Simulation summary

Q: What does DFT-PBEsol give for TaVCu6Zn4 (I4/mmm) (remark: doubtful)?
A: The mixing energy relative to TaCu3Zn2 and VCu3Zn2 in the P4/mmm structure is -1.953 meV atom⁻¹.